DFT results

Task: estimate the HSE result for monoclinic HfO2, space group P21/c, doped with iron (12.5% of cation sites) and containing 3.12% compensating oxygen vacancies (zero external stress, random alloy modelled by one Hf28Fe4O62 SQS) (remark: not checked against measurements).
Answer: one third of the trace of the optical dielectric tensor 4.32